{"compound": "FrBe4As3", "space_group": "P4/mmm", "method": "r2SCAN", "nearest neighbours (Be–As) [Å]": 2.26, "nearest neighbours (Fr–As) [Å]": 3.76}
{"compound": "palladium germanide PdGe2", "space_group": "No. 225", "method": "r2SCAN", "nearest neighbours (Pd–Ge) [Å]": 2.60}
{"compound": "Sr2InGeS5", "space_group": "Cmc21", "method": "r2SCAN", "nearest neighbours (Ge–S) [Å]": 2.24, "nearest neighbours (In–S) [Å]": 2.49, "nearest neighbours (Sr–S) [Å]": 3.02}
{"compound": "SrLaTeSe", "space_group": "No. 160", "method": "r²SCAN+rVV10", "nearest neighbours (La–Se) [Å]": 3.09, "nearest neighbours (Sr–Se) [Å]": 3.10, "nearest neighbours (La–Te) [Å]": 3.23}